Simulation summary

According to r²SCAN, a (11-20)-oriented surface of Al<sub>5</sub>P<sub>3</sub>AsSb (R3m) (4.0 Å film) has an E<sub>vac</sub> − E<sub>VBM</sub> of 5.92 eV.
At the rev-vdW-DF2 level, an Al substitutional on Zn in RhPt<sub>2</sub>Zn<sub>4</sub> (I4/mmm) (25% Al) shows a DOS near E<sub>F</sub> (about ±0.4 eV) of 0.266 states/eV per atom.